With r²SCAN, we obtain for La2ScAlO6 (space group Fm-3m, cubic) an E_form of -3.71 eV atom⁻¹.
Calculations on Ir2NiCu (space group P-6m2, hexagonal) (on the lattice of Co2NiCu) with PBE yield a density of states within about 0.2 eV of the Fermi energy of 1.208 states/eV per atom, an average band velocity magnitude at EF of 2.741 10⁵ m/s, a Drude ħω_p (rms average over x, y and z) of 5.957 eV, a ħω_p,ab of 6.661 eV, a ħω_p,c of 4.211 eV and an orientationally averaged ρλ figure of merit of 6.177 10⁻¹⁶ Ω m².
With PBE+U, we obtain for Li4Cr5O12 (space group P-3) a volume of 9.7 A^3/atom.
With PBEsol, we obtain for ordered CdSe0.75Te0.25 (space group P3m1, trigonal) (-3% uniaxial strain along [0001]) a volume of 29.3 A^3/atom.
Calculations on SnSi5C2Ge4 (space group Cm, monoclinic) (+1.6% uniaxial strain along [100]) with PBE yield a cell parameter a of 16.62 Å, a lattice parameter b of 3.725 Å, a unit-cell edge length c of 7.508 Å, a mass density of 4.213 g/cc, a mean nearest-neighbour (NN) spacing of 2.154 Å and a shortest bond length from C to its first coordination sphere of 1.916 Å.
Calculations on K6ZnSe4 (space group P6_3mc, hexagonal) (-0.75% biaxial strain in the (0001) plane) with r²SCAN yield a volume of 32.1 A^3/atom.
With HSEsol, we obtain for a sheet of SnGeO2 (+2.4% uniaxial strain along a shortest lattice vector, other dimensions held) a calculated energy gap of 3.78 eV.
With PBEsol, we obtain for MgSc2GeO6 (space group P2_1/c, monoclinic) (at 5 GPa) a volume of 9.7 A^3/atom.
Calculations on zirconium disulphide (ZrS2) (space group P-3m1, trigonal) (-1.5% biaxial strain in the (0001) plane) with LDA yield an electron effective mass of 0.46 m_e.
With PET-OMat-S (machine-learned potential), we obtain for NaCl-type hafnium(IV) carbide (-1% biaxial strain in the (001) plane) a volume of 12.3 A^3/atom.
Calculations on Fe2CoNi (space group I-4m2, tetragonal) (-2.4% uniaxial strain along [110]) with PET-OMat-S (machine-learned potential) yield a volume of 11.2 A^3/atom.
With PET-OMat-S (machine-learned potential), we obtain for Sn2Si4C3Ge3 (space group Cm) a volume of 17.4 A^3/atom.
With PBE, we obtain for InBC (space group P6_3/mmc, hexagonal) an E_form of 0.44 eV atom⁻¹.
With LDA, we obtain for ordered ZrSe1.5S0.5 (space group Cm, monoclinic) (+0.5% biaxial strain in the (100) plane) a volume of 23.0 A^3/atom.
With LDA, we obtain for Ge2Sb2Se5 (space group Cm, monoclinic) a volume of 24.6 A^3/atom.
With RPBE, we obtain for ordered Ge0.5Si0.5O2 (space group P6_3, hexagonal) (-1.5% biaxial strain in the (0001) plane, other dimensions held) a calculated energy gap of 4.37 eV.